Calculated properties

| Formula | Space group | Functional | Result |
|---|---|---|---|
| Zr4CuO2 | Cmcm | r2SCAN meta-GGA | mean atoms-in-molecules (AIM) charge on Zr 1.22 e; mean atoms-in-molecules (AIM) charge on Cu -1.82 e; mean atoms-in-molecules (AIM) charge on O -1.52 e |
| Co7(HPO4)4(PO4)2 | P-1 | r2SCAN+U | mean atoms-in-molecules (AIM) charge on Co 1.49 e; mean atoms-in-molecules (AIM) charge on H 0.66 e; mean atoms-in-molecules (AIM) charge on P 3.88 e; mean atoms-in-molecules (AIM) charge on O -1.52 e |
| RaNi3V2O8(OH)2 | R-3m | r2SCAN+U | mean atoms-in-molecules (AIM) charge on Ra 1.73 e; mean atoms-in-molecules (AIM) charge on Ni 1.38 e; mean atoms-in-molecules (AIM) charge on V 2.27 e; mean atoms-in-molecules (AIM) charge on O -1.17 e; mean atoms-in-molecules (AIM) charge on H 0.64 e |
| Cs2AgICl4 | Imma | r2SCAN+rVV10 | mean atoms-in-molecules (AIM) charge on Cs 0.87 e; mean atoms-in-molecules (AIM) charge on Ag 0.53 e; mean atoms-in-molecules (AIM) charge on I 0.35 e; mean atoms-in-molecules (AIM) charge on Cl -0.66 e |
| Mg5Au6Zn | Immm | r2SCAN meta-GGA | mean atoms-in-molecules (AIM) charge on Mg 1.62 e; mean atoms-in-molecules (AIM) charge on Au -1.44 e; mean atoms-in-molecules (AIM) charge on Zn 0.53 e |
| Ba3Sr2Ag3 | Cmcm | r2SCAN meta-GGA | mean atoms-in-molecules (AIM) charge on Ba 0.91 e; mean atoms-in-molecules (AIM) charge on Sr 1.02 e; mean atoms-in-molecules (AIM) charge on Ag -1.59 e |
| Nb2MoIn | P4/mmm | r2SCAN meta-GGA | mean atoms-in-molecules (AIM) charge on Nb 0.54 e; mean atoms-in-molecules (AIM) charge on Mo -0.49 e; mean atoms-in-molecules (AIM) charge on In -0.59 e |
| Pd5ZnIn2 | Pbam | r2SCAN meta-GGA | mean atoms-in-molecules (AIM) charge on Pd -0.40 e; mean atoms-in-molecules (AIM) charge on Zn 0.45 e; mean atoms-in-molecules (AIM) charge on In 0.78 e |
| MnNb3S6 | P6_322 | r2SCAN meta-GGA | mean atoms-in-molecules (AIM) charge on Mn 1.28 e; mean atoms-in-molecules (AIM) charge on Nb 1.59 e; mean atoms-in-molecules (AIM) charge on S -1.01 e |
| Ba5Au2In | I4/mcm | r2SCAN meta-GGA | mean atoms-in-molecules (AIM) charge on Ba 1.00 e; mean atoms-in-molecules (AIM) charge on Au -1.45 e; mean atoms-in-molecules (AIM) charge on In -2.07 e |
| Cu2Au8In | C2/m | r2SCAN meta-GGA | mean atoms-in-molecules (AIM) charge on Cu 0.41 e; mean atoms-in-molecules (AIM) charge on Au -0.22 e; mean atoms-in-molecules (AIM) charge on In 0.96 e |
| C28H28CdCl2N8 | P-1 | r2SCAN+rVV10 | mean atoms-in-molecules (AIM) charge on Cd 1.29 e; mean atoms-in-molecules (AIM) charge on C 0.29 e; mean atoms-in-molecules (AIM) charge on N -1.31 e; mean atoms-in-molecules (AIM) charge on H 0.09 e; mean atoms-in-molecules (AIM) charge on Cl -0.75 e |
| Fe2Pt6B | Fm-3m | r2SCAN meta-GGA | mean atoms-in-molecules (AIM) charge on Fe 1.02 e; mean atoms-in-molecules (AIM) charge on Pt -0.43 e; mean atoms-in-molecules (AIM) charge on B 0.56 e |
| Ba2PtBi5 | I4mm | r2SCAN+rVV10 | mean atoms-in-molecules (AIM) charge on Ba 1.25 e; mean atoms-in-molecules (AIM) charge on Pt -0.96 e; mean atoms-in-molecules (AIM) charge on Bi -0.31 e |
| LaCoRhGa2 | P2_1/m | r2SCAN meta-GGA | mean atoms-in-molecules (AIM) charge on La 1.53 e; mean atoms-in-molecules (AIM) charge on Co -0.52 e; mean atoms-in-molecules (AIM) charge on Rh -0.84 e; mean atoms-in-molecules (AIM) charge on Ga -0.08 e |
| C13H15Fe2O6PS2 | P-1 | r2SCAN+rVV10 | mean atoms-in-molecules (AIM) charge on Fe 0.74 e; mean atoms-in-molecules (AIM) charge on H 0.06 e; mean atoms-in-molecules (AIM) charge on C 0.28 e; mean atoms-in-molecules (AIM) charge on P 1.92 e; mean atoms-in-molecules (AIM) charge on O -1.21 e; mean atoms-in-molecules (AIM) charge on S -0.32 e |
| NiP2O7 | P2_1 | r2SCAN+U | mean atoms-in-molecules (AIM) charge on Ni 1.70 e; mean atoms-in-molecules (AIM) charge on P 3.87 e; mean atoms-in-molecules (AIM) charge on O -1.35 e |
| AuGe5Se4 | I4/mmm | r2SCAN meta-GGA | mean atoms-in-molecules (AIM) charge on Au -0.53 e; mean atoms-in-molecules (AIM) charge on Ge 0.66 e; mean atoms-in-molecules (AIM) charge on Se -0.69 e |
| La2MgS4 | Pnma | r2SCAN+rVV10 | mean atoms-in-molecules (AIM) charge on La 1.97 e; mean atoms-in-molecules (AIM) charge on Mg 1.68 e; mean atoms-in-molecules (AIM) charge on S -1.41 e |
| Y2SnN | R-3m | r2SCAN meta-GGA | mean atoms-in-molecules (AIM) charge on Y 1.65 e; mean atoms-in-molecules (AIM) charge on Sn -1.25 e; mean atoms-in-molecules (AIM) charge on N -2.06 e |
| AgPb5Cl12 | C2/m | r2SCAN+rVV10 | mean atoms-in-molecules (AIM) charge on Ag 0.86 e; mean atoms-in-molecules (AIM) charge on Pb 1.33 e; mean atoms-in-molecules (AIM) charge on Cl -0.63 e |
| SrTcPH | P4/nmm | r2SCAN meta-GGA | mean atoms-in-molecules (AIM) charge on Sr 1.46 e; mean atoms-in-molecules (AIM) charge on Tc 0.24 e; mean atoms-in-molecules (AIM) charge on P -0.96 e; mean atoms-in-molecules (AIM) charge on H -0.74 e |
| SbAsSe3 | P2_1/m | r2SCAN+rVV10 | mean atoms-in-molecules (AIM) charge on Sb 0.96 e; mean atoms-in-molecules (AIM) charge on As 0.61 e; mean atoms-in-molecules (AIM) charge on Se -0.52 e |
| TlCuOsO5 | C2/c | r2SCAN+U | mean atoms-in-molecules (AIM) charge on Tl 1.12 e; mean atoms-in-molecules (AIM) charge on Cu 1.08 e; mean atoms-in-molecules (AIM) charge on Os 2.70 e; mean atoms-in-molecules (AIM) charge on O -0.98 e |